Computed values

At the LAK on r2SCAN geometries level, an O atom (bonded to 3 In and 1 Zn; 3.32 Å from the defect) at an O vacancy (charge 0; the missing O was bonded to 2 In and 1 Zn; nearest metals In at 1.8 Å, In at 1.9 Å, Zn at 2.0 Å, Ga at 3.0 Å and Zn at 3.4 Å) in amorphous InGaZnO4 (cooled at 3 K/ps) (remark: such values missed their lab check; a learned potential made the glass) shows a ¹⁷O quadrupolar coupling constant C_Q of -2.58 MHz.